We ran PBEsol on the bismuth selenoiodide (010) surface (space group Pnma, No. 62) (slab thickness = 8.4 Å) and found that its calculated bandgap energy is 1.69 eV. Experimentally, bulk BiSeI (SbSI type, Pnma) has a band gap of 1.32 eV.
When a neutral Sc-on-In antisite in ScCu2InO4 (space group P-3m1) (under -1% of biaxial strain in the (0001) plane, 32-atom cell, from the pure elements) is calculated with PET-OMAD-S (machine-learned potential), the formation enthalpy is -4.81 eV.
We ran PBEsol on a nanosheet of platinum disulfide and found that its ionization potential is 6.33 eV.
We ran optB88-vdW on Mo1 W4 (space group C2/m, No. 12) (remark: doubtful: it includes the strain energy of another functional's geometry) and found that its E_form is 0.00 eV/atom.